First-principles data

Eu2CoRu3Si4 (space group C222, no. 21) by r2SCAN meta-GGA → alloy formation enthalpy from the I4/mmm parent compounds EuRu2Si2 and EuCo2Si2 6.526 meV atom⁻¹, Poisson's ratio ν_H in the Hill approximation 0.219, v_L (polycrystal) 5.316 km/s, shear sound speed (polycrystalline) 3.189 km/s, elastic-constant Debye temperature T_D 409.4 K